When the recoil ejection of C from the surface of bare WC(0001), ending in W (primary knock-on atom C, 1.35 Å deeper than the outermost atom, 6 C–W bonds to the slab, directed along the normal toward vacuum, 0.88 nm² cell, 0 K) is calculated with r2SCAN meta-GGA (remark: not checked against measurements; r2SCAN probably overstates the slab's magnetism), the unrelaxed removal energy of neutral C (all atoms fixed) is 10.48 eV.
When the recoil ejection of Al from the surface of bare α-Al2O3(0001) (momentum imparted along the outward normal to the topmost atom, Al, held to the surface by 3 Al-O bonds, 1.37 nm² surface cell at 0 K) is calculated with r2SCAN+rVV10 on r2SCAN geometries (remark: not checked against measurements), the unrelaxed removal energy of neutral Al (all atoms fixed) is 14.54 eV.
We ran r2SCAN+rVV10 on r2SCAN geometries on the recoil ejection of SiF from the surface of bare p(2×2) buckled-dimer (100) surface of silicon modified by adding 6.8 fluorine atoms per square nanometer (entire SiF fragment knocked perpendicularly away from the surface, initially held by 3 Si–Si bonds with its Si atom 1.51 Å lower than the highest atom, lateral cell area 1.18 nm², 0 K) (remark: the same calculation in r2SCAN missed its lab check on differences between elements' cohesive energies) and found that its frozen-geometry removal energy E_rem of neutral SiF is 6.45 eV.
When the recoil ejection of O from the surface of monoclinic-phase ZrO2(-111) without adsorbates (primary knock-on atom O, 0.45 Å deeper than the outermost atom, 3 O–Zr bonds to the slab, directed along the normal toward vacuum, 1.33 nm² cell, 0 K) is calculated with HSE06 on r2SCAN geometries (remark: not checked against measurements), the unrelaxed removal energy of neutral O (all atoms fixed) is 9.09 eV.
When the recoil ejection of H from the surface of α-cristobalite SiO2(101) with 4.9 OCH3 per nm² (kick along the outward normal to the H atom, which has 1 H-C bond to the surface and is outermost, 1.63 nm² cell at 0 K) is calculated with r2SCAN+rVV10 on r2SCAN geometries (remark: not checked against measurements), the unrelaxed removal energy of neutral H (all atoms fixed) is 4.66 eV.
When the recoil ejection of O from the surface of rearranged form of bare β-Ga2O3(010) (momentum imparted along the outward normal to the topmost atom, O, held to the surface by 2 O-Ga bonds, 1.37 nm² surface cell at 0 K) is calculated with r2SCAN meta-GGA (remark: not checked against measurements), the unrelaxed removal energy of neutral O (all atoms fixed) is 6.33 eV.
We ran PBEsol on r2SCAN geometries on the recoil ejection of SiCl from the surface of Cl-covered Si0.5Ge0.5(100)(2×1) (two Cl per dimer, one on each atom) (recoil group: whole SiCl, direction: outward normal, Si-Ge bonds to surface: 3, depth of group's Si below highest atom: 2.03 Å, cell: 1.22 nm², temperature: 0 K) (remark: not checked against measurements) and found that its frozen-geometry removal energy E_rem of neutral SiCl is 5.48 eV.
When the recoil ejection of CuF from the surface of initially bare Cu(111), then modified (added F: 4.6 per nm²) (kick along the outward normal to the group CuF as a whole with ligands that it shared with its neighbours, which has 9 Cu-Cu and 2 F-Cu bonds to the surface and whose Cu lies 1.45 Å below the highest atom, 0.66 nm² cell at 0 K) is calculated with RPBE on r2SCAN geometries (remark: the same calculation in r2SCAN missed its lab check on differences between elements' cohesive energies), the frozen-geometry removal energy E_rem of neutral CuF is 3.55 eV.
We ran HSE06 on r2SCAN geometries on the recoil ejection of O from the surface of clean NiO(100) (momentum imparted along the outward normal to the topmost atom, O, held to the surface by 5 O-Ni bonds, 1.38 nm² surface cell at 0 K) (remark: not checked against measurements) and found that its unrelaxed removal energy of neutral O (all atoms fixed) is 6.96 eV.
When the recoil ejection of Cl from the surface of initially clean TiN(100) surface with Cl added to a coverage of 5.6 × 10¹⁴ cm⁻² (topmost Cl, bonded to 1 surface Ti atom, initial velocity along the outward normal, 0.71 nm² supercell, T = 0 K) is calculated with r2SCAN meta-GGA (remark: not checked against measurements), the unrelaxed removal energy of neutral Cl (all atoms fixed) is 4.24 eV.
We ran RPBE on r2SCAN geometries on the recoil ejection of O from the surface of monolayer of MoS2, then modified (added O: 0.7 per nm²) (kick along the outward normal to the O atom, which has 1 O-S bond to the surface and is outermost, 1.40 nm² cell at 0 K) (remark: not checked against measurements) and found that its unrelaxed removal energy of neutral O (all atoms fixed) is 3.25 eV.
When the recoil ejection of O from the surface of bare α-MoO3(010) (kick along the outward normal to the O atom, which has 1 O-Mo bond to the surface and is outermost, 1.29 nm² cell at 0 K) is calculated with HSE06 on r2SCAN geometries (remark: not checked against measurements; may be a few % off, from the pseudopotentials), the unrelaxed removal energy of neutral O (all atoms fixed) is 6.23 eV.
When the recoil ejection of N from the surface of rearranged form of bare β-Si3N4(0001) (momentum imparted along the outward normal to the topmost atom, N, held to the surface by 2 N-Si bonds, 1.50 nm² surface cell at 0 K) is calculated with RPBE on r2SCAN geometries (remark: not checked against measurements), the unrelaxed removal energy of neutral N (all atoms fixed) is 7.21 eV.
We ran HSE06 on r2SCAN geometries on the recoil ejection of Ge from the surface of adsorbate-free buckled-dimer Ge(100)-p(2×2) surface (kick 25° from the outward normal at a random open azimuth to the Ge atom, which has 3 Ge-Ge bonds to the surface and is outermost, 1.28 nm² cell at 0 K) (remark: the same calculation in r2SCAN missed its lab check on differences between elements' cohesive energies) and found that its unrelaxed removal energy of neutral Ge (all atoms fixed) is 5.24 eV.
When the recoil ejection of HfF from the surface of initially bare monoclinic HfO2(-111), then modified (O replaced by 2 F: 0.8 per nm²) (kick along the outward normal to the group HfF as a whole with ligands that it shared with its neighbours, which has 5 Hf-O, 1 Hf-F and 1 F-Hf bonds to the surface and whose Hf lies 1.23 Å below the highest atom, 1.31 nm² cell at 0 K) is calculated with r2SCAN meta-GGA (remark: not checked against measurements), the frozen-geometry removal energy E_rem of neutral HfF is 21.86 eV.
When the recoil ejection of Al from the surface of adsorbate-free Al(111) (kick 25° from the outward normal at a random open azimuth to the Al atom, which has 9 Al-Al bonds to the surface and is outermost, 0.83 nm² cell at 0 K) is calculated with RPBE on r2SCAN geometries (remark: the same calculation in r2SCAN missed its lab check on differences between elements' cohesive energies), the unrelaxed removal energy of neutral Al (all atoms fixed) is 3.64 eV.
When the recoil ejection of MgF from the surface of fluorinated MgO(111), with 13.1 bridging F per nm² (kick along the outward normal to the group MgF as a whole with ligands that it shared with its neighbours, which has 3 Mg-O, 2 Mg-F and 2 F-Mg bonds to the surface and whose Mg lies 0.96 Å below the highest atom, 0.91 nm² cell at 0 K) is calculated with r2SCAN+rVV10 on r2SCAN geometries (remark: not checked against measurements), the frozen-geometry removal energy E_rem of neutral MgF is 11.25 eV.
We ran r2SCAN meta-GGA on the recoil ejection of Al from the surface of clean RuAl(110) (kick along the outward normal to the Al atom, which has 6 Al-Ru and 4 Al-Al bonds to the surface and lies 0.01 Å below the highest atom, 1.00 nm² cell at 0 K) (remark: not checked against measurements; r2SCAN probably overstates the slab's magnetism) and found that its unrelaxed removal energy of neutral Al (all atoms fixed) is 7.14 eV.
When the recoil ejection of Br from the surface of clean Mo(110) surface after addition of 4.8 Br/nm² (momentum imparted along the outward normal to the topmost atom, Br, held to the surface by 3 Br-Mo bonds, 0.84 nm² surface cell at 0 K) is calculated with RPBE on r2SCAN geometries (remark: the same calculation in r2SCAN missed its lab check on differences between elements' cohesive energies), the unrelaxed removal energy of neutral Br (all atoms fixed) is 3.49 eV.